Simulation summary

β-Si3N4, N on the Si site, net spin 1 μB at charge 0 and 0 μB at charge -1, in a metastable form at charge 0 | r²SCAN (remark: such values missed their lab check) | relaxation energy (charge 0, from the geometry of charge -1) 0.67 eV | Huang Rhys factor (charge 0, from the geometry of charge -1) 8.3 | effective phonon energy (charge 0, along the 0/-1 configuration coordinate) 70 meV | relaxation energy (charge -1, from the geometry of charge 0) 0.82 eV | Huang Rhys factor (charge -1, from the geometry of charge 0) 9.2 | effective phonon energy (charge -1, along the 0/-1 configuration coordinate) 80 meV
GaN, defect pair of the Ga vacancy and a Sn substitutional on Ga, net spin 2 μB at charge 0 and 1 μB at charge -1 | HSE06 (remark: such values missed their lab check) | relaxation energy (charge 0, from the geometry of charge -1) 0.58 eV | Huang Rhys factor (charge 0, from the geometry of charge -1) 14 | effective phonon energy (charge 0, along the 0/-1 configuration coordinate) 36 meV | relaxation energy (charge -1, from the geometry of charge 0) 0.59 eV | Huang Rhys factor (charge -1, from the geometry of charge 0) 13 | effective phonon energy (charge -1, along the 0/-1 configuration coordinate) 38 meV
baddeleyite-type HfO2, Tc substitutional on Hf, net spin 1 μB at charge +2 and 2 μB at charge +1 | r²SCAN (remark: such values missed their lab check) | relaxation energy (charge +2, from the geometry of charge +1) 0.77 eV | Huang Rhys factor (charge +2, from the geometry of charge +1) 18 | effective phonon energy (charge +2, along the +2/+1 configuration coordinate) 33 meV | relaxation energy (charge +1, from the geometry of charge +2) 0.86 eV | Huang Rhys factor (charge +1, from the geometry of charge +2) 21 | effective phonon energy (charge +1, along the +2/+1 configuration coordinate) 34 meV
alpha-Al2O3 (R-3c), interstitial O, net spin 0 μB at charge 0 and 1 μB at charge -1 | HSE06 (remark: one charge is never the lowest (negative U); from an extrapolated curve; such values missed their lab check) | relaxation energy (charge -1, from the geometry of charge 0) 4.66 eV | Huang Rhys factor (charge -1, from the geometry of charge 0) 70
beta-Ga2O3 (C2/m), As on O's site, on the O site with 3 Ga neighbours at a mean 1.87 Å, net spin 0 μB at charge +1 and 1 μB at charge 0, in a metastable form at charge 0 | r²SCAN (remark: one charge is never the lowest (negative U); such values missed their lab check) | relaxation energy (charge +1, from the geometry of charge 0) 1.57 eV | Huang Rhys factor (charge +1, from the geometry of charge 0) 30 | effective phonon energy (charge +1, along the +1/0 configuration coordinate) 48 meV | effective phonon energy (charge 0, along the +1/0 configuration coordinate) 30 meV
InGaZnO4 (P2/m), S on O's site, with its cations ordered, on the O site with 2 Ga + 2 Zn neighbours at a mean 1.99 Å, net spin 1 μB at charge +3 and 0 μB at charge +2, in a metastable form at charge +3 | HISS (remark: one charge is never the lowest (negative U); an unsure charge correction; such values missed their lab check) | relaxation energy (charge +3, from the geometry of charge +2) 1.00 eV | Huang Rhys factor (charge +3, from the geometry of charge +2) 40 | effective phonon energy (charge +3, along the +3/+2 configuration coordinate) 20 meV | relaxation energy (charge +2, from the geometry of charge +3) 1.15 eV | Huang Rhys factor (charge +2, from the geometry of charge +3) 49 | effective phonon energy (charge +2, along the +3/+2 configuration coordinate) 20 meV
diamond cubic Si (Fd-3m), Sn on Si's site next to a vacancy of Si, net spin 2 μB at charge 0 and 1 μB at charge -1 | r²SCAN (remark: it has rearranged away from the named sites; the spin is unsure; such values missed their lab check) | relaxation energy (charge 0, from the geometry of charge -1) 0.03 eV | Huang Rhys factor (charge 0, from the geometry of charge -1) 1.2 | effective phonon energy (charge 0, along the 0/-1 configuration coordinate) 27 meV | relaxation energy (charge -1, from the geometry of charge 0) 0.03 eV | Huang Rhys factor (charge -1, from the geometry of charge 0) 1.2 | effective phonon energy (charge -1, along the 0/-1 configuration coordinate) 28 meV
alpha-quartz SiO2 (P3221), defect pair of H in an interstitial position and an As substitutional on Si, net spin 1 μB at charge -1 and 0 μB at charge -2, in a metastable form at charge -2 | HSE06 (remark: it has rearranged away from the named sites; one charge is never the lowest (negative U); the pair isn't bound at some charges; such values missed their lab check) | relaxation energy (charge -1, from the geometry of charge -2) 1.73 eV | relaxation energy (charge -2, from the geometry of charge -1) 1.29 eV
4H-SiC (P63mc), Mg on Si's site, on the quasi-cubic site of Si, net spin 2 μB at charge 0 and 1 μB at charge -1 | r²SCAN (remark: such values missed their lab check) | relaxation energy (charge 0, from the geometry of charge -1) 0.20 eV | Huang Rhys factor (charge 0, from the geometry of charge -1) 2.9 | effective phonon energy (charge 0, along the 0/-1 configuration coordinate) 49 meV | relaxation energy (charge -1, from the geometry of charge 0) 0.21 eV | Huang Rhys factor (charge -1, from the geometry of charge 0) 2.9 | effective phonon energy (charge -1, along the 0/-1 configuration coordinate) 59 meV
hexagonal La2O3 (P-3m1), Zn on La's site, net spin 0 μB at charge -1 and 1 μB at charge -2 | HSE06 (remark: one charge is never the lowest (negative U); such values missed their lab check) | relaxation energy (charge -1, from the geometry of charge -2) 1.60 eV
monoclinic ZrO2 (P21/c), Te substitutional on O, on the O site with 4 Zr neighbours at a mean 2.21 Å, net spin 1 μB at charge +5 and 0 μB at charge +4, in a metastable form at charge +4 | r²SCAN (remark: it has rearranged away from the named sites; one charge is never the lowest (negative U); an unsure charge correction; such values missed their lab check) | relaxation energy (charge +5, from the geometry of charge +4) 0.77 eV | Huang Rhys factor (charge +5, from the geometry of charge +4) 22 | effective phonon energy (charge +5, along the +5/+4 configuration coordinate) 26 meV | relaxation energy (charge +4, from the geometry of charge +5) 0.83 eV | Huang Rhys factor (charge +4, from the geometry of charge +5) 23 | effective phonon energy (charge +4, along the +5/+4 configuration coordinate) 27 meV
cubic In2O3, S substitutional on O, net spin 1 μB at charge +1 and 0 μB at charge 0 | DD-r2SCAN (remark: one charge is never the lowest (negative U); such values missed their lab check) | relaxation energy (charge +1, from the geometry of charge 0) 0.92 eV | Huang Rhys factor (charge +1, from the geometry of charge 0) 31 | effective phonon energy (charge +1, along the +1/0 configuration coordinate) 25 meV | relaxation energy (charge 0, from the geometry of charge +1) 1.43 eV | Huang Rhys factor (charge 0, from the geometry of charge +1) 43 | effective phonon energy (charge 0, along the +1/0 configuration coordinate) 30 meV